First-principles data

We ran HSE06 hybrid DFT on a C dangling bond (backed by three Si, a C adatom over a second-layer C) near the interface of SiO2 on the polar faces of 4H-SiC (0.4 Å into the amorphous SiO₂ from interface 1, the Si face (0001) of 4H-SiC against SiO₂) (remark: one site in one model; shallow levels aren't counted) and found that its stable charge with the Fermi level at the VBM of 4H-SiC is 1 e and its stable charge with the Fermi level at the CBM of 4H-SiC is 0.00 e.

When an O vacancy near the interface of Al2O3 on 4H-SiC(0001) (0.8 Å into the amorphous Al2O3 from interface 1, the Si face, (0001), of 4H-SiC against Al2O3, at a site bonded to 1 Al + 1 Si) is calculated with HSE06 hybrid DFT (remark: one site in one model; shallow levels aren't counted; includes a wider rearrangement of the stack; a lower structure may be missing), the stable charge with the Fermi level at the VBM of 4H-SiC is 2 e and the stable charge with the Fermi level at the CBM of 4H-SiC is 0.00 e.